Computed values

formula	case	theory	remark	Voronoi spin population of the atom [electrons]
Si	Y in an interstitial position, charge 0, spin 3/2, about Td symmetry, nucleus: Y with 10 Si at 2.56 to 2.84 Å, part of the defect and with the most spin	r2SCAN on HSE06 geometries	the ground state is unsure; probably depends on the cell's size	0.395